Calculated properties

A strontium-for-hafnium substitution in HfZrO4 (Pc) (polar orthorhombic polymorph, (001) planes occupied alternately by hafnium and zirconium, defect with net charge -1, electron spin 1/2 and symmetry close to C1) was studied in HSE06 (remark: this charge is never the stable one), where its net spin on all the Hf atoms equals -0.02 electrons, its net spin on all the O atoms equals 1.00 electrons, its net spin on all the Sr atoms equals 0.02 electrons and its net spin on all the Zr atoms equals -0.01 electrons.

A magnesium-for-hafnium substitution adjacent to a zirconium-for-hafnium substitution in m-HfO2 (-1 charge state, S = 1/2, symmetry close to C1) was studied in DD-PBE0 on HSE06 geometries (remark: this charge is never the stable one), where its net spin on all the Hf atoms equals -0.03 electrons, its net spin on all the Mg atoms equals 0.00 electrons, its net spin on all the O atoms equals 1.03 electrons and its net spin on all the Zr atoms equals 0.00 electrons.